Computed values

r2SCAN+SOC run on Ni₂ZrSi₂ [#139], ε_biax = +2.4% in the (001) plane, all other strains zero finished: density of states within about 0.2 eV of the Fermi level = 0.533 states/eV per atom, energy relative to the unstrained cell = 18.09 meV/atom, mean in-plane stress, positive in tension = 8.347 GPa
TPSS run on MoHfSi₂C₄ [#156] finished: density of states within about 0.2 eV of the Fermi level = 0.373 states/eV per atom
LDA run on CuMg₃Ca₂ [#166] finished: density of states within about 0.2 eV of the Fermi level = 0.708 states/eV per atom
HISS run on ZrTa2C2 [Immm] finished: density of states within about 0.2 eV of the Fermi level = 0.244 states/eV per atom
r2SCAN run on ScCuIn [P63/mmc] finished: density of states within about 0.2 eV of the Fermi level = 0.694 states/eV per atom
LDA run on MoSbBi [#139], under 1 GPa finished: density of states within about 0.2 eV of the Fermi level = 0.552 states/eV per atom
HSE06 run on GaInMn₂ [#123], fixed Ti₂InGa cell finished: density of states within about 0.2 eV of the Fermi level = 0.339 states/eV per atom, spin polarisation near the Fermi level = -17.87 %, largest spin moment on one atom = 4.290 μB
r2SCAN+SOC run on TiWSiC₃ [#156] finished: density of states within about 0.2 eV of the Fermi level = 0.360 states/eV per atom